Simulation summary

Within harmonic transition-state theory on RPBE//rev-vdW-DF2, the Mo–(CH3)3CN bond scission step Mo((CH3)3CN)2(N(CH3)2)2* → Mo((CH3)3CN)(N(CH3)2)2* + (CH3)3CN* on an Mo(321) surface carrying 5.4 Si atoms nm⁻² (slab cell with a surface area of 1.67 nm²) (remark: may be too fast, as any rise to the separated fragments isn't counted; the reactant is unbound in this method, so this means little) is found to have a log10 of the forward rate constant in s⁻¹ at 200 °C of 8.6, a log10 of the forward rate constant in s⁻¹ at 300 °C of 9.4 and a log10 of the forward rate constant in s⁻¹ at 400 °C of 10.1.
A Zn atom (with a share of the trapped electrons; neighbours O at 1.92, 1.98 and 2.10 Å; nearest metal Zn at 2.39 Å; 1.83 Å from the defect) at an O vacancy (charge 0; the missing O was bonded to 1 In and 3 Zn; nearest metals Zn at 1.7 Å, Zn at 1.8 Å, In at 2.2 Å, Zn at 2.7 Å and In at 3.0 Å) in amorphous In-Zn-O with In:Zn = 1:2 was studied in r2SCAN ΔSCF (remark: not checked against measurements; a learned potential made the glass; it may ionize in a larger cell; includes a lasting rearrangement of the glass), where its Zn 2p core-level binding energy shift relative to the Zn average in the defect-free film equals -0.17 eV.
Within HSE06 ΔSCF on r2SCAN+rVV10 geometries, a Cl atom (in Cl3Sn; bonded to Sn; accepting an H bond from O; one of 3 alike) of reacted SnCl4 (split into Cl3Sn (on Si) and Cl (on Si)) on OH- and H-passivated Si(100)-2×1 (one of each per dimer, OH lining one side of the row and H the other) (areal coverage of 0.85 per square nanometer) (remark: its lab check passed, but had no case like this; the surface is metastable, as it has a lower form; other products may be lower) is found to have a Cl 2p3/2 core-level binding energy (CLBE, from the surface's pre-adsorption vacuum level, aligned to one measured peak) of 203.40 eV.
The etch step (*O)2SiF2 + HF(g) + NH3(g) → (*O)SiF3 + *OH + NH3(g) (HF breaking the Si-O back bond, with NH3 as the proton's relay; once the site has reacted with 1 HF) on amorphous SiO2 with 1.4 × 10¹⁴ free OH groups/cm² (Si site with initial bond lengths Si-F 1.58, 1.58 Å and Si-O 1.59, 1.61 Å, breaking the 1.59 Å bond, 1.45 nm² cell) was studied in rev-vdW-DF2//r2SCAN+rVV10 (remark: r2SCAN+rVV10 missed its lab check on barriers; a barrierless path may exist; one patch of a glass that a learned potential made; one site of one small amorphous model; other bonds change too; the saddle may be that of another motion; the surface is metastable, as it has a lower form), where its energy barrier measured from an intermediate state equals 0.74 eV and its transition-state energy relative to the separated reactants equals -0.84 eV.
An O atom (bonded to 2 Ga and 1 Zn; to 2 Ga and 2 Zn without the defect; 2.27 Å from the defect) at an O vacancy holding two H (charge +2; as one H on metal and a hydroxyl; the missing O was bonded to 2 Ga and 2 Zn; nearest metals Zn at 1.5 Å, Ga at 1.9 Å, Zn at 2.2 Å, Ga at 2.3 Å and Ga at 3.3 Å) in a-In–Ga–Zn–O with cation ratio In:Ga:Zn = 1:3:2 was studied in r2SCAN meta-GGA (remark: not checked against measurements; a learned potential made the glass; without the cell's charged background, about 0.2 eV higher per unit of positive charge; with the core hole its sign may differ), where its initial-state O 1s core-level binding energy shift relative to the O average in the defect-free film equals 0.01 eV and its ΔEB(O 1s, initial state) with respect to the same site in the defect-free cell equals -0.22 eV.
Within PBEsol ΔSCF on r2SCAN+rVV10 geometries, a surface Ga atom (bonded to 3 O, and to C of the adsorbate; 0.1 Å above the adsorbate-free surface's top heavy atom; one of 2 alike) beside reacted AlMe3 (split into C2H6Al (on Ga and O) and CH3 (on Ga)) on clean β-Ga2O3(010) surface (areal coverage of 0.73 per square nanometer) (remark: its lab check passed, but had no case like this; the surface is metastable, as it has a lower form; its calibration, in a metal, may not carry over; other products may be lower) is found to have a Ga 2p3/2 core-level binding energy (CLBE, from the surface's pre-adsorption vacuum level, aligned to one measured peak) of 1122.73 eV.
Within r2SCAN+rVV10 on r2SCAN geometries, cleavage through a sheet of In on Si sites in the (111) plane of CoSi2 [Fm-3m] (fluorite-type structure, 2.05 In per nm² or 1 per 4 primitive cells of the plane, neutral cell, cut between atomic planes 1.53 Å apart, with Si outermost on both sides) (remark: not checked against measurements) is found to have a change in rigid work of separation per In atom relative to the pure crystal of -1.04 eV, an ideal cleavage strength (rigid separation, estimated at the opening where the r2SCAN stress peaks) of 27.6 GPa and a peak traction change Δσ_max/σ_max,0 relative to the pure crystal (estimated at the r²SCAN peak opening) of -13.3 %.
Within RPBE on r2SCAN geometries, Zn on Al's site in Ru2Al3 [I4/mmm] (the lowest of the inequivalent sites, rich limits set by the pure elements or spontaneous vacancies, ignoring other compounds) (remark: not checked against measurements) is found to have a dissolution energy of Zn from bulk Zn (Ru-rich) of 0.08 eV and a dissolution energy of Zn from bulk Zn (Al-rich) of 1.20 eV.
Within LDA on r2SCAN+rVV10 geometries, a free-standing (001) film of 6 cation layers cut from α-PbO2-type (Pbcn) GeO2 (indexed on a 4.3 × 5.3 × 4.8 Å cell, bare) (remark: not checked against measurements) is found to have an E_surf (mean of both faces) of 1.57 J/m2.
Within HSE06 hybrid DFT, Ag_{Ga} in GaP (total magnetic moment 1 μB for q = -1 and 0 μB for q = -2) (remark: such barriers missed their lab check, and real ones can be far lower) is found to have a ΔEb for h⁺ capture (Marcus), initial charge state -2 of 0.91 eV.
Within RPBE + harmonic transition-state theory on rescaled rev-vdW-DF2 geometries and vibrations, inward hopping of H atoms at the Al-terminated (001) facet of θ-CuAl2 (H areal density 1.4 nm⁻², initial state: most stable surface site, final state: most stable subsurface site no deeper than 2.15 Å, no tunneling) (remark: not checked against measurements) is found to have a log₁₀[k(200 °C)/s⁻¹] of 3.2, a log₁₀[k(300 °C)/s⁻¹] of 4.9 and a log₁₀[k(400 °C)/s⁻¹] of 6.1.
The Si_{B}–Be_{B} pair in h-BN [P63/mmc, #194] (at the measured lattice, charge +1, spin 1/2, about C1 symmetry, nucleus: Si with 4 N at 1.63 to 1.99 Å, part of the defect, 4.06 Å from the atom with the most spin) was studied in HSE06 hybrid DFT (remark: the isotropic part lacks core polarization), where its isotropic HFCC of ²⁹Si equals 1.81 MHz and its axial spin-dipolar term b of the ²⁹Si A-tensor (A∥ = a_iso + 2b) equals -0.20 MHz.
a Si dangling bond (backed by two Si and one O) near the interface of Al2O3 on Si(001) (0.6 Å into the Si from interface 1, the upper (001) face of Si against Al2O3, total charge +1, reaction: Si-H → bare Si + H in a nearby bond) was studied in HSE06 hybrid DFT (remark: one path at one site in one model; this method missed its lab check), where its ETS − EFS equals 0.73 eV.
The H_{i}–Ge_{Al} pair in AlN (charge -1, spin 1/2, about Cs symmetry, nucleus: H with 1 Ge at 1.66 Å and 2 Al at 1.85 Å, part of the defect, 1.66 Å from the atom with the most spin) was studied in r2SCAN on HSE06 geometries (remark: this charge is never the stable one), where its isotropic component of the ¹H hyperfine tensor equals 0.96 MHz, its electron–nuclear dipolar coupling A_dip of ¹H (A∥ = A_iso + 2A_dip) equals 2.55 MHz and its atomic spin population (Voronoi partitioning) equals 0.005 electrons.
H_i in a supercell of a-SiO2 between TaN(001) electrode slabs with an added 4.0 O per nm² (depth in electrode 3.2 Å (from interface 1), sheet density 8.0×10¹³ cm⁻²) was studied in r2SCAN meta-GGA (remark: one site in one model; only its sign was checked against measurements), where its ΔΦB,n (> 0 when the effective work function increases) equals -0.07 eV.
B-doped diamond (Fd-3m) with [B] = 5.5×10²¹ cm⁻³ (3.12 at.% on C sites) (periodic dopants in the neutral charge state, lattice vectors of the r2SCAN-relaxed undoped host, spin-orbit effects omitted) was studied in r2SCAN meta-GGA (remark: not checked against measurements), where its carrier group velocity at the Fermi surface divided by that of the pristine host band, corrected for the array's zone folding equals 0.97, its unfolded spectral weight at the Fermi level equals 85 %, its boron admixture in the band at the Fermi energy equals 8.2 % and its projected weight of the undoped band on the atom to be replaced, at the Fermi surface equals 3.1 %.